When a Cl atom (bonded to Mo, and to 2 Rh of the surface; one of 2 alike) of intact adsorbed MoOCl4 on bare Rh(111) (coverage 1.01 per nm²) is calculated with RPBE ΔSCF on r2SCAN+rVV10 geometries (remark: its lab check passed, but had no case like this; at best metastable, as a reacted form is lower), the core-level Cl 2p3/2 binding energy (from the Fermi level, calibrated to one measured line) is 198.92 eV. When a surface Al atom (bonded to 3 O, and to C of the adsorbate; 0.2 Å below the adsorbate-free surface's top heavy atom) beside reacted GaMe3 (split into C2H6Ga (on O) and CH3 (on Al)) on clean surface of Al2O3 in the amorphous phase (coverage 0.90 per nm²) is calculated with PBEsol ΔSCF on r2SCAN+rVV10 geometries (remark: its lab check passed, but had no case like this; one small patch, and a learned potential made the glass; other products may be lower), the core-level Al 2p3/2 binding-energy shift (relative to the substrate's own line) is -0.90 eV. When the AlH(CH3)* → Al(CH3)* + H* step on the (001) face of Al/Cu-terminated η2-CuAl, indexed with b < c < a is calculated with harmonic transition-state theory on RPBE//rev-vdW-DF2, the log10 of the forward rate constant in s⁻¹ (200 °C) is 5.3, the log10 of the forward rate constant in s⁻¹ (300 °C) is 6.7, the log10 of the forward rate constant in s⁻¹ (400 °C) is 7.8 and the log10 of the backward rate constant in s⁻¹ (300 °C, per site at unit coverages) is 8.7. When the complex formed by a substitutional Mg impurity at the B site and interstitial H in hexagonal BN (at the measured lattice, charge -1, spin 1/2, about Cs symmetry, nucleus: N with 3 B at 1.45 to 1.51 Å and 1 Mg at 2.25 Å, 1.51 Å from the atom with the most spin) is calculated with r2SCAN on HSE06 geometries (remark: this charge is never the stable one; the sign means little, as η is near 1), the quadrupole coupling eQVzz/h of ¹⁴N is -0.55 MHz. When the etch step (*NH)SiF(CH3)2 + HF(g) + NH3(g) → *NH2 + NH3(g) + SiF2(CH3)2(g) (HF breaking the last Si-N back bond, with NH3 as the proton's relay) on α-cristobalite SiO2(101) slab terminated by 4.9 single Si–OH groups per nm² of surface (1.63 nm² cell) is calculated with transition-state theory on rev-vdW-DF2//r2SCAN+rVV10 (remark: r2SCAN+rVV10 missed its lab check on barriers; a higher saddle may lie on the way; a proton is already shared or passed in the adsorbed state; the products lie above the transition state), the log10 of the rate constant of crossing the barrier in s⁻¹ (from the adsorbed state, 25 °C) is 1.4, the log10 of the rate constant of crossing the barrier in s⁻¹ (from the adsorbed state, 250 °C) is 6.7 and the log10 of the rate constant of crossing the barrier in s⁻¹ (from the adsorbed state, 600 °C) is 9.6. We ran r2SCAN with a full core hole on an O atom (neighbours Ga at 1.89 Å (which has 4 O), Ga at 1.92 Å (4 O), In at 2.25 Å (5 O), In at 2.53 Å (5 O); 2.51 Å from the defect) at an O vacancy (charge +2; the missing O was bonded to 1 In and 3 Ga; nearest metals In at 2.0 Å, Ga at 2.2 Å, Ga at 2.4 Å, Ga at 2.8 Å and Ga at 3.3 Å) in amorphous indium-gallium oxide (1:5 In:Ga) (remark: such values missed their lab check; a learned potential made the glass; includes a lasting rearrangement of the glass) and found that its shift of the onset of the O K-edge absorption (relative to the same atom without the defect) is 0.17 eV and its shift of the centroid of the O K-edge absorption (relative to the same atom without the defect) is -0.30 eV. When thermal (non-plasma) ALD of MoSi2 on the Mo/Si-terminated tetragonal MoSi2(110) surface, Mo(C6H6)2 first, then Si2H6 (doses: 10 Pa for 2 s then 100 Pa for 10 s, with 5 s purges) is calculated with a mean-field microkinetic model on r2SCAN+rVV10//rev-vdW-DF2 (worse than guessing on published processes) (remark: this model missed its lab check; the model has no sink for the precursor's carbon, so any that stays limits growth; no growth of MoSi2; that may be false, as this functional puts deposition too far uphill), the net Mo growth per cycle (100 °C) is 0.00 atoms/nm² and the net Si growth per cycle (100 °C) is 0.00 atoms/nm². When the complex formed by a substitutional N impurity at the O site and a substitutional Ti impurity at the In site in bixbyite In2O3 (charge +1, spin 1/2, on the In site with 6 O at a mean 2.19 Å, about C1 symmetry, nucleus: N with 1 Ti at 2.02 Å and 3 In at 2.21 to 2.50 Å, part of the defect and with the most spin) is calculated with r2SCAN on HSE06 geometries (remark: this charge is never the stable one), the quadrupole coupling eQVzz/h of ¹⁴N is 4.75 MHz and the net spin on the atom (in its Voronoi cell) is 0.793 electrons. When Ir interstitial in a-Ta2O5 (charge 0, mean over cells' lowest sites) is calculated with PBEsol on r2SCAN geometries (remark: not checked against measurements; a learned potential made the glass), the solution energy (against bulk Ir) is 3.60 eV and the solution energy (against a free Ir atom) is -4.77 eV. We ran r2SCAN ΔSCF on r2SCAN+rVV10 geometries on a C atom (in C2H5Zn; bonded to 3 H and C) of the adsorbed product of the step O-H* + ZnEt2 → O-ZnEt* + C2H6 on Si0.5Ge0.5(100) with every Si–Ge dimer saturated by OH (on Si) and H (on Ge), adjacent dimers in a row oppositely oriented (coverage 0.82 per nm²) (remark: its lab check passed, but had no case like this; one random arrangement of the alloy; the product may have lower forms) and found that its core-level C 1s binding energy (from the vacuum level of the adsorbate-free surface, calibrated to one measured line) is 289.71 eV. When vacancy-mediated migration of Cd in IrSi (space group Pnma) (on Si's site, paired with a vacancy of Si, axes b < a < c, rich limits set by the pure elements or spontaneous vacancies, ignoring other compounds) is calculated with DFT-r2SCAN (remark: this method missed its lab check; an upper bound; diffusion in real samples may be far faster), the activation energy of diffusion with equilibrium vacancies (Ir-rich) is 2.99 eV and the activation energy of diffusion with equilibrium vacancies (Si-rich) is 4.45 eV. When missing O atom with Cl added, near the boundary of amorphous La2O3 on amorphous SiO2 (0.5 Å into the amorphous La2O3 from interface 1) is calculated with DFT-HSE06 (remark: one site in one model; its depth differs with its charge), the net spin moment (charge state -1) is 0.00 μB, the length of the Cl atom's shortest bond, to La (charge state -1) is 2.909 Å and the intrinsic atomic orbital (IAO) charge of the Cl atom (charge state -1) is -0.33 e.